Computed values

CuPt-ordered Ga2AsSb (R3m, #160); r2SCAN; density of states within about 0.4 eV of the Fermi energy 0.035 states/eV per atom
orthorhombic Li4Mn3In3O12 (F222, #22); PBE+U; formation enthalpy -1.99 eV per atom
tetragonal BaCaHfTiO6 (I-4, #82), at 7.5 GPa; PET-OMAD-S+D3(BJ) (machine-learned potential); atomic volume 11.9 Å³ per atom
Cd3ZnSe4 (Pmc21); Stillinger-Weber (force field); energy relative to the P21 ordering -0.752 meV/atom